formula  case  theory  remark  result
Ir(111) with a terrace Br coverage of 1.0 nm⁻²  etch step *Ir + *Br → IrBr(g) (the Ir is an adatom, and takes Br from the terrace), surface unit cell of 1.02 nm²  RPBE//r²SCAN+rVV10  not checked against measurements; its electronic state is in doubt  activation barrier 0.06 eV; reverse barrier (from the adsorbed products) 0.52 eV
amorphous SiO2 with 4.1 OH per nm²  reaction Mo(PhEt)2 → Mo(PhEt)* + PhEt (Mo(PhEt)2 = bis(ethylbenzene)molybdenum), 1.45 nm² cell  optB88-vdW//r²SCAN+rVV10  r2SCAN+rVV10 missed its lab check on barriers; a lower path may exist; from a constrained structure, not a true saddle; one patch of a glass that a learned potential made; the slab has a lower form  activation barrier (from the adsorbed state) 2.26 eV; transition-state energy (relative to the separated reactants) 0.81 eV
amorphous Si₃N₄ with 4.3 NH₂ and 4.3 NH per 100 Å² of surface  reaction N-H* + Si2Cl6 → N-SiCl3* + SiHCl3, 1.16 nm² surface unit cell  ωB97M-V//r²SCAN+rVV10  r2SCAN+rVV10 missed its lab check on barriers; a higher saddle may lie on the way; includes a surface proton's move; its edge-sharing tetrahedra may be unusually reactive; one patch of a glass that a learned potential made; the slab has a lower form  activation barrier (from the adsorbed state) 0.82 eV
Si(100)-(2×1) passivated with one Cl per dimer atom (two per dimer)  etch step (*Si)SiCl3 + HCl(g) → *SiH + SiCl4(g) (HCl breaking the last Si-Si back bond; once the site has reacted with 2 Cl2; Ge in place of one of the site's Si neighbours), surface unit cell of 1.18 nm²  HSE06-D3(BJ)//r²SCAN+rVV10 with a ωB97M-V cluster correction  r2SCAN+rVV10 missed its lab check on barriers; a barrierless path may exist; a higher saddle may lie on the way; a lower path may exist; includes the strain of a crowded layer; other bonds change too; the saddle covers only a later part of the step  activation barrier (from the start of the path) 1.52 eV; transition-state energy (relative to the separated reactants) 0.29 eV
pristine W(110)  reaction Hf(NEtMe)4 → C12H31HfN4* + H* (by C-H scission; Hf(NEtMe)4 = tetrakis(ethylmethylamido)hafnium) at a full inhibitor layer of butanethiol (bound by BuSH → C4H9* + S* + ½ H2; 2.7 per nm²), 1.48 nm² surface unit cell  optB88-vdW//r²SCAN+rVV10  not checked against measurements; its electronic state is in doubt; the inhibitors move aside, over an unknown barrier  activation barrier (from the adsorbed state) 1.06 eV
hydroxylated monoclinic HfO₂(1̄11) with 2.3 terminal and 2.3 bridging OH/nm²  reaction O-H* + SiMe3Cl → O-SiMe3* + HCl (first ligand exchange), surface cell area 1.31 nm²  ωB97M-V//r²SCAN+rVV10  r2SCAN+rVV10 missed its lab check on barriers; a lower path may exist; the saddle may be that of another motion  activation barrier (from an intermediate) 1.19 eV; transition-state energy (relative to the separated reactants) -0.01 eV; reverse barrier (from an intermediate) 1.70 eV; overall barrier (largest rise from any state to a later one, desorption included) 1.26 eV
otherwise H-covered 4H-SiC(0001)  reaction BH2* → BH* + H* (decomposition of an adsorbed fragment; the group's H moves to a surface Si atom that is two bonds from its site) at two neighbouring top atoms (Si-BH2 and bare Si), surface cell area 0.98 nm²  r²SCAN+rVV10  this method missed its lab check on barriers  activation barrier 0.61 eV; reverse barrier 0.17 eV
Si₂N₂O (amorphous)  reaction Si-O + NH3 → Si-NH2 + H-O of one molecule with one Si-O bond, a single typical 1.61 Å bond between the attacked Si (bound to 1 O, 3 N) and the leaving O (bound to 2 Si, bond angle 163°)  r²SCAN on r²SCAN+rVV10 geometries  barely checked against measurements; a learned potential made the glass; other bonds change too; probably about 0.2 eV too low, to judge by coupled cluster on molecules; the highest of 2 saddles; includes the molecule's move from another atom, where it may react more easily; a higher saddle may lie on the way  activation barrier (from the molecule's lowest state beside the bond) 3.65 eV